crystal & space group & theory & remark & bulk modulus [GPa] \\
\hline
Mn1 N1 Nb1 & I4$_{1}$md, tetragonal & PET-OMat-S (machine-learned potential) & doubtful: it relaxed to a cell whose proportions differ from the given one's by over 8% & 121 \\
Al1 In1 N3 Sc1 & Cc, monoclinic & MACE-MPA-0 (machine-learned potential) & - & 128 \\
RuRhAl2 & P4/mmm & PET-OMAD-S (machine-learned potential) & - & 198 \\
Ga2 In2 P1 Sb3 & Cm, monoclinic & MACE-MPA-0 (machine-learned potential) & - & 46 \\
Se2 Sn1 Zn1 & R3m, rhombohedral & DFT (LDA) & - & 32 \\
Ga4P2SbAs & I-4 & SevenNet-l3i5 (machine-learned potential) & - & 62 \\
Ge2 Hf1 O8 Sn1 & I-4m2, tetragonal & DFT (PBEsol) & - & 200 \\
ordered W$_{0.5}$Mo$_{0.5}$N & P-3m1, trigonal & DFT (PBEsol) & - & 397 \\
Al1 As4 B4 Sb1 & Cm, monoclinic & PET-OMAD-S (machine-learned potential) & - & 107 \\
Al1 Ga1 In4 N6 & Cm, monoclinic & GFN1-xTB (tight binding) & - & 84 \\
Mn2Fe2Co10NiPd & I4/mmm & PET-OMat-S (machine-learned potential) & - & 113 \\
Ti2TaNbMo2Si12 & C2 & PET-OMAD-S (machine-learned potential) & - & 167 \\